Calculated properties

formula; space group; system; experiment; theory; computed E_gap [eV]
thortveitite-type In2Ge2O7; C2/m; uniaxial strain ∥ [001]: +1%, transverse dimensions constant; unstrained In2Ge2O7 (C2/m): band gap = 4.43 eV; PBEsol; 1.92
shandite Ni3Pb2S2; -; under biaxial strain of +3% in the (0001) plane; -; HSE06; 0.00
NbCl4; C2/m; -; -; HSE06@PBE; 1.88
TiSiO4; P63mc; -; -; HSE06; 5.79